First-principles data

formula	symmetry	system	theory	nearest-neighbour Ce–S distance, charge state +2 [angstrom]	Ce displacement from the ideal lattice site, charge state +2 [angstrom]	nearest-neighbour Ce–S distance, charge state 0 [angstrom]	Ce displacement from the ideal lattice site, charge state 0 [angstrom]
cubic Zn<sub>4</sub>SeS<sub>3</sub>	P-43m	substitutional Ce on the Zn site (CeZn), chemically ordered alloy	r2SCAN	2.61	0.56	2.70	0.28